Computed values

crystal, symmetry, case, theory, remark, result
monoclinic SrCu(TeO₃)₂, C2/c, temperature: 300 K, r2SCAN, -, phononic part of the thermal conductivity 2.4 W/(m·K); isotopically pure lattice thermal conductivity 2.4 W/(m·K); κ_lat (grain size 100 nm) 1.9 W/(m·K); phonon thermal diffusivity 1.2 mm²/s; constant-volume volumetric heat capacity ρc_v 2.00 MJ/(m³ K); heat-capacity-weighted relative anharmonic linewidth (% of phonon frequency) 2.7
cubic nickel antimonide NiSb₃, Im3̄, -, PBEsol with spin–orbit coupling, -, critical temperature Tc (Coulomb pseudopotential μ* = 0.10) 0.84 K; critical temperature Tc (Coulomb pseudopotential μ* = 0.16) 0.17 K
monoclinic sodium cobalt fluoride Na₅Co₃F₁₄, P2₁/c, -, r2SCAN+U, has imaginary modes, frequency of the most unstable phonon mode -34 cm^-1; maximum phonon frequency 626 cm^-1; maximum longitudinal phonon frequency at the Gamma point 626 cm^-1
tetragonal manganese hafnium tin oxide MnHfSnO₆, P4₂nm, -, r2SCAN+U, without LO-TO splitting, maximum zone-center phonon frequency (no LO-TO splitting) 787 cm^-1
tetragonal BaWO₄, -, positive charge carriers (holes), r2SCAN with spin–orbit coupling, "The holes are so heavy that they may hop rather than move in bands, which the calculation assumes", maximum PF/τ at 300 K 16 ×10¹⁰ W/(m K² s); maximum PF/τ at 600 K 20 ×10¹⁰ W/(m K² s); maximum PF/τ at 900 K 20 ×10¹⁰ W/(m K² s)
monoclinic barium silver sulfide Ba₃Ag₂S₄, C2/m, -, r2SCAN and r2SCAN+rVV10, -, maximum polar LO phonon wavenumber 270 cm^-1
triclinic SrFe₂(P₂O₇)₂, P1̄, -, r2SCAN+U and HSE06, -, maximum polar LO phonon wavenumber 1276 cm^-1
trigonal yttrium magnesium copper phosphide YMgCuP₂, P3m1, -, r2SCAN, signs depend on the cell's orientation, r13 -2.78 pm/V; r51 -0.88 pm/V; r33 -0.37 pm/V; r22 -0.36 pm/V